Calculated properties

r2SCAN gives Cr2NRu (R3m) an ε″ (interband, 3 eV) of 23 and an ε″ (interband, 5 eV) of 9.4.

r2SCAN predicts that CaNiGe (C2/m) has an average QTAIM atomic volume of Ca of 14.6 Å^3, an average QTAIM atomic volume of Ni of 18.1 Å^3 and an average QTAIM atomic volume of Ge of 27.0 Å^3.

r2SCAN predicts that AgY2Zn2 (C2/m) has a Zn–Zn nearest-neighbor distance of 2.48 angstrom, a nearest-neighbour Ag–Zn distance of 2.62 angstrom, a nearest-neighbour Y–Zn distance of 2.92 angstrom and a nearest-neighbour Y–Ag distance of 3.00 angstrom.

r2SCAN gives F4H2O2Zn3 (Pnnm) an average volume per atom of 9.9 Å³ per atom.

r2SCAN predicts that In7Pt2Zr (I4/mmm) has an ε″ (interband, 3 eV) of 17 and an ε″ (interband, 5 eV) of 6.5.

r2SCAN predicts that Ga2LaO6Y (Pmc2_1) has a nearest-neighbour Ga–O distance of 1.95 angstrom, a nearest-neighbour Y–O distance of 2.27 angstrom and a nearest-neighbour La–O distance of 2.37 angstrom.

HSE06 gives clinokurchatovite (B2CaMgO5) a calculated min. direct gap of 7.36 eV and a calculated energy gap including spin-orbit interaction of 7.36 eV.

r2SCAN predicts that Ga2LaPt2 (P4/nmm) has an average La Bader charge of 1.68 e, an average Pt Bader charge of -1.28 e and an average Ga Bader charge of 0.44 e.